| compound | system | method | remark | estimated residual outward kinetic energy of NH after escape, for a recoil energy of 8.318 eV [eV] | estimated residual outward kinetic energy of NH after escape, for a recoil energy of 8.76 eV [eV] | estimated residual outward kinetic energy of NH after escape, for a recoil energy of 9.495 eV [eV] |
|---|---|---|---|---|---|---|
| GaN(10-10) terminated by one OH per surface Ga atom and one H per surface N atom | recoil ejection of NH from the surface, whole NH group kicked along the outward surface normal, 3 N–Ga bonds to the surface, group's N atom 2.22 Å below the topmost atom, 0.99 nm² cell, 0 K | r²SCAN molecular dynamics | not checked against measurements | 0.34 | 0.96 | 1.97 |